{"compound": "monoclinic trifluorophosphine", "space_group": "Cm, #8", "method": "BSE on r2SCAN", "linear dichroism in P K-edge XAS [Mb]": 1.87, "Bethe-Salpeter exciton binding energy E_b of the first P 1s absorption peak [eV]": 6.6}
{"compound": "Ta9Fe21Al10", "space_group": "P4/mmm", "method": "r2SCAN+DMFT at 600 K with a fixed double counting, paramagnetic, with an assumed rate for phonons", "remark": "sensitive to the assumed scattering", "S(600 K) from paramagnetic DMFT [μV/K]": -81}
{"compound": "cubic Ta4Ba3KO12(211) surface", "space_group": "Im-3m, #229", "method": "r2SCAN", "work function φ [eV]": 2.18}
{"compound": "monoclinic Si3As4", "space_group": "C2/m, #12", "method": "r2SCAN, harmonic", "lowest optical phonon frequency ω_opt(Γ) in r2SCAN (< 0 if imaginary) [cm⁻¹]": 20, "highest zone-centre mode frequency from r²SCAN, neglecting LO–TO splitting [cm⁻¹]": 524, "DFT (r2SCAN) frequency of the lowest-lying period-doubling lattice mode (imaginary taken as negative) [cm⁻¹]": 1, "frequency of the leading phonon instability in r²SCAN (negative, 0 if no mode is unstable) [cm⁻¹]": 0, "highest frequency in the r²SCAN phonon dispersion [cm⁻¹]": 524, "average phonon frequency (r2SCAN) [cm⁻¹]": 242}
{"compound": "calcium-ferrite-type CaGa2O4", "space_group": "Pnma", "method": "r2SCAN", "m*_e along the lightest axis [m_0]": 0.29, "largest principal value of the conduction-band effective mass tensor [m_0]": 0.37, "electron density-of-states effective mass [m_0]": 0.32, "interband spacing to the next-higher band at the electron band edge [eV]": 1.39, "closest approach in energy of the next band to the lowest conduction band in the vicinity of the CBM [eV]": 1.20, "energy separation between the CBM and the opposite-spin conduction band edge [eV]": 0.00}
{"compound": "Cs2ZnAlAs2I", "space_group": "I-4m2", "method": "r2SCAN", "shear modulus μ [GPa]": 18, "modulus of elasticity [GPa]": 44}
{"compound": "tetragonal Bi2Rh2Sr(100) surface", "space_group": "P4/nmm, #129", "method": "r2SCAN", "surface energy σ [J/m2]": 0.64}
{"compound": "orthorhombic RhNbGe(112) surface", "space_group": "Pnma, #62", "method": "r2SCAN+rVV10", "surface energy σ [J/m2]": 2.34}
{"compound": "HgCdAs2P2", "space_group": "P41", "system": "temperature: 300", "method": "Boltzmann equation in PET-MAD, on a structure that the potential relaxed and DFT didn't", "average lattice thermal conductivity at room temperature from the Boltzmann transport equation with a machine-learned potential [W/(m K)]": 0.86, "average isotopically pure lattice thermal conductivity at room temperature (BTE, machine-learning potential) [W/(m K)]": 0.86, "mean frequency-normalised phonon linewidth at room temperature from MLIP-based Boltzmann transport [%]": 2.42, "proportion of lattice thermal conductivity due to interband phonon tunnelling at room temperature (Boltzmann transport, machine-learned interatomic potential) [%]": 9.07, "Γ_4ph/Γ_total of heat-carrying modes (300 K, BTE, ML potential) [%]": 11.0, "MLIP-BTE mean free path Λ_50 at 50% thermal conductivity accumulation at room temperature [nm]": 51.5}
{"compound": "rhombohedral ZrSc2KO2N2", "space_group": "R-3m, #166", "method": "r2SCAN+rVV10", "B_0 [GPa]": 158}
{"compound": "monoclinic Ta3YO6", "space_group": "C2/m, #12", "method": "r2SCAN", "crystallographic density D_x [g/cm³]": 9.40, "cohesive energy [eV per atom]": 7.24, "electronic DOS g(E_F) [per eV per atom]": 0.157}
{"compound": "La9ScAl4S21", "space_group": "R3", "method": "r2SCAN", "B_0 [GPa]": 60}
{"compound": "monoclinic CsGeSe2(100) surface", "space_group": "C2/m, #12", "method": "r2SCAN+rVV10", "surface energy σ [J/m2]": 0.26}
{"compound": "monoclinic ordered KIn0.5Al0.5Sn2(11-1) surface", "space_group": "Cc, #9", "method": "r2SCAN+rVV10", "remark": "may be polar", "surface energy σ [J/m2]": 0.63}
{"compound": "cubic ZnNiGe", "space_group": "F-43m, #216", "method": "r2SCAN", "B_0 [GPa]": 127}
{"compound": "Si2Te3", "space_group": "C2/m", "system": "(001) surface", "method": "r2SCAN", "E_vac − E_VBM [eV]": 5.60}